Q: What does PBE give for Co3Fe in C2/m?
A: The mean Co-site bond distance (CN = 12) is 2.502 Å.

Task: estimate the PBEsol result for Ag$_3$Co$_3$Sn$_2$ in Pm, #6.
Answer: mean Co-site bond distance (CN = 12) 2.769 Å

Task: estimate the LDA result for Al$_6$CoNb in C2/m, #12.
Answer: mean Co-site bond distance (CN = 12) 2.691 Å

Q: What does LDA give for Co$_5$Ni$_2$Pt$_3$ in P2/m, #10?
A: The mean Co-site bond distance (CN = 12) is 2.548 Å.